{"compound": "CaCuAl", "space_group": "#187", "method": "DFT-r2SCAN", "formation energy from the elements [eV per atom]": -0.19}
{"compound": "Li3SbS3", "space_group": "#161", "method": "r2SCAN+rVV10", "magnetization M [μB per atom]": 0.00}
{"compound": "Pb4SeBr6", "space_group": "#8", "method": "r2SCAN+rVV10", "magnetization M [μB per atom]": 0.00}
{"compound": "LuHSe", "space_group": "#194", "method": "DFT-HSE06", "calculated min. direct gap [eV]": 2.76}
{"compound": "ZnBeGe2O6", "space_group": "#21", "method": "DFT-r2SCAN", "crystallographic density Dx [g/cm^3]": 3.80, "ΔE vs. competing phases [meV atom⁻¹]": 91, "energy of cohesion [eV per atom]": 4.95}
{"compound": "MgZn3Ti2O8", "space_group": "#17", "method": "DFT-HSE06", "calculated band gap [eV]": 4.17}
{"compound": "cinnabar-type HgSe", "space_group": "P3221", "method": "DFT-HSE06", "calculated min. direct gap [eV]": 1.33, "measured": "HgSe (F-43m): band gap 0.0 eV (zero-gap material)"}
{"compound": "Al(SeH)Se", "space_group": "Pm", "method": "r2SCAN+D4", "magnetization M [μB per atom]": 0.00}